Compound	Symmetry	System	Method	Remark	Result
cubic Ag	Fm-3m	free-standing 0.71 nm thick (111) film, 3 atomic layers, with 6.9 H atoms/nm² adsorbed in an ordered layer on the top face	RPBE on rescaled r2SCAN geometries	not checked against measurements	adsorption energy per H atom relative to ½ H2 (negative = bound, no ZPE) 0.32 eV
reaction Pt(Cp)* + O* → Pt(cyclo[CCHCHCHCH])* + OH* on Pt(111)	-	-	harmonic transition-state theory on RPBE//rev-vdW-DF2	an adsorbate's ring lies on the surface, and has nearly left its metal	log10 k_b (s⁻¹ per site, unit coverages) at 300 °C 6.9
a-Al2O3/a-In3GaZn2O8 stack	-	O atom (bonded to 2 Al at 1.72 to 1.73 Å and 1 In at 2.24 Å; 2.9 Å from the defect's centre; 0.6 Å into the amorphous In3GaZn2O8 from the interface) at an O vacancy (charge 0; 1.2 Å into the amorphous Al2O3 from the interface) in a stack	PBEsol ΔSCF on HSE06 geometries	atoms' shifts narrowly missed their lab check; one small model of the interface	O 1s BE shift (reference: mean peak position inside the amorphous In3GaZn2O8, defect absent) 0.03 eV; initial-state component of the O 1s binding-energy shift, referenced to the average peak position inside the pristine a-In3GaZn2O8 -0.85 eV; final-state shift ΔE_FS(O 1s) vs. the mean line inside a-In3GaZn2O8 without the defect 0.88 eV
amorphous InGaZnO4 of low density (5.24 g/cm³)	-	O atom (bonded to 2 In and 1 Ga; 3.58 Å from the defect) at interstitial H (charge +1; as a hydroxyl; nearest metals Ga at 2.4 Å, In at 2.6 Å, Zn at 2.7 Å, Ga at 2.9 Å and Zn at 3.4 Å)	DFT (r2SCAN)	such values missed their lab check; a learned potential made the glass	¹⁷O QCC (C_Q) 5.54 MHz; quadrupole asymmetry parameter η 0.59
tetragonal PbZr0.5Ti0.5O3(001) thin film (space group P4mm) with gold (001) top and bottom electrodes shorted together	-	17 cation planes thick, ending in PbO, ordered alloy, fcc Au strained to fit the film, abrupt single-domain model	r2SCAN+rVV10	this method missed its lab check; includes any change in the interface's bonding	ΔΦ_B for electrons (P away from electrode − P toward electrode) 1.17 eV; effective screening length λ_eff 0.071 angstrom
H-passivated 4H-SiC(000-1), one H on each outermost C, after 2.0 H per nm² have been taken up	-	0.98 nm² cell	r2SCAN+rVV10	a rebuilt layer, which a real surface needn't reach; on the hexagonally stacked one of this polytype's two terraces	q_Si from Bader analysis before modification, averaged over surface Si that will bond to 1 added H 2.91 e; final-state mean Bader charge of surface silicon bonded to 1 added H 2.85 e; mean Si–C back-bond length before modification, for back bonds that stay intact, surface Si bonded to 1 of the added H 1.873 angstrom; mean Si–C back-bond length after modification, intact back bonds of surface Si bonded to 1 added H 1.897 angstrom
ordered Hf0.5Zr0.5O2	Pc	Sr-vacancy pair (SrHf–VO), polar orthorhombic phase, Hf and Zr in alternate (001) planes, charge +1, spin 1/2, on the O site with 2 Hf and 1 Zr at a mean 2.11 Å, about C1 symmetry, nucleus: Zr with 7 O at 2.06 to 2.29 Å, 2.09 Å from the atom with the most spin	hybrid DFT (HSE06)	this charge is never the stable one	quadrupolar coupling constant of ⁹¹Zr 28.4 MHz; η 0.70; Voronoi spin population of the atom -0.015 electrons; s-projected spin magnetization within the atom's PAW sphere -0.003 electrons; spin-up minus spin-down p occupation in the atom's PAW sphere -0.001 electrons; d-projected spin magnetization within the atom's PAW sphere -0.011 electrons
a free-standing (101) film of 6 cation layers cut from tetragonal (P42/nmc) Hf0.5Zr0.5O2	-	indexed on a 3.6 × 3.6 × 5.2 Å cell, Hf and Zr in alternate planes, with 2 H2O taken up on each face, doped with 2 Gd for Hf and 1 O vacancy per 45 Å² cell, dopants in the middle layers	PBEsol on r2SCAN+rVV10 geometries	not checked against measurements	ΔE_sol (host + bixbyite Gd2O3 → doped host + monoclinic HfO2) -0.354 eV per Gd
Rh(111) clean surface	-	reaction NMe2* → NMe* + CH3* (ligand's decomposition on a metal; following HNMe2 → NMe2* + H), 0.99 nm² cell	transition-state theory on RPBE//r2SCAN+rVV10	not checked against measurements; its electronic state is in doubt; r2SCAN+rVV10's magnetism here may be an artefact	log10 of the rate coefficient for crossing the barrier, in s⁻¹, at 100 °C -7.2; log10 of the rate coefficient for crossing the barrier, in s⁻¹, at 200 °C -2.8; log10 of the rate coefficient for crossing the barrier, in s⁻¹, at 300 °C 0.0; log10 of the rate coefficient for crossing the barrier, in s⁻¹, at 400 °C 2.0
rhombohedral AlF3	-	B substitutional on Al (BAl)	DD-RSH-CAM	-	lower limit of the Huang-Rhys parameter for electron capture at q = +1 44.3; classical nonradiative multiphonon (NMP) barrier for electron capture in charge state +1 4.99 eV
clean Cu(111) surface	-	one impact of a neutral 5 eV F atom, incident along the normal, on a line that passes 0.71 Å from Cu at the top and 1.90 Å from Cu at the top, slab at 0 K	r2SCAN molecular dynamics	the total energy wasn't well conserved; one trajectory, not a mean	maximum recoil energy of any Cu target atom 3.69 eV
adsorbate-free (111) surface of CoSi2 with Si/Co/Si as its top three atomic layers	-	surface Si atom (bonded to 3 Co and Si, and to N of the adsorbate; 0.1 Å above the adsorbate-free surface's top heavy atom) beside intact adsorbed Al(NMe2)3, coverage 0.91 per nm²	r2SCAN+rVV10	-	minimum bond distance r_min(Si–Co) 2.29 angstrom; d_max(Si–Co) 2.30 angstrom; internuclear distance of the silicon-silicon bond 2.58 angstrom; distance from surface Si to the bonded N atom of the adsorbate 1.92 angstrom
cubic ordered Mg0.75Cd0.25Te	P-43m	Ti substitutional on Mg (TiMg), an ordered alloy	r2SCAN+rVV10	the spin is unsure	number of unpaired electrons (q = +2) 0.0; number of unpaired electrons (q = +1) 1; number of unpaired electrons (q = 0) 2; on-site magnetic moment of Ti in the +1 charge state, integrated over the PAW sphere 0.96 μ_B; on-site magnetic moment of Ti in the 0 charge state, integrated over the PAW sphere 1.64 μ_B
AlN, layered hexagonal, buckling suppressed by constraint, cation-site dopants Ca (16.7%) and Hf (16.7%)	-	clamped to the wurtzite phase's (0001) plane at -2% biaxial strain, one quasi-random Al32Ca8Hf8N48 cell	DFT (r2SCAN)	the same calculation in HSE06 missed its lab check	calculated band-gap energy (counting any defect levels) 2.02 eV
amorphous indium gallium zinc oxide with an atomic ratio of In:Ga:Zn = 1:4:1	-	Ga atom (bonded to 5 O; 3.90 Å from the defect) at an O vacancy (charge 0; the missing O was bonded to 1 In, 2 Ga and 1 Zn; nearest metals Ga at 1.5 Å, Zn at 1.8 Å, In at 2.3 Å, Ga at 2.8 Å and Zn at 3.1 Å)	LAK on r2SCAN geometries	such values missed their lab check; a learned potential made the glass	⁷¹Ga quadrupolar coupling constant C_Q -21.3 MHz
amorphous In-Ga oxide (In:Ga = 1:1)	-	Ga atom (bonded to 4 O; to 5 O without the defect; 2.23 Å from the defect) at an O vacancy (charge +2; the missing O was bonded to 1 In and 3 Ga; nearest metals Ga at 2.2 Å, Ga at 2.3 Å, Ga at 2.3 Å, In at 2.7 Å and Ga at 3.0 Å)	HSE06 on r2SCAN geometries	such values missed their lab check; a learned potential made the glass	⁷¹Ga quadrupolar coupling constant C_Q -16.5 MHz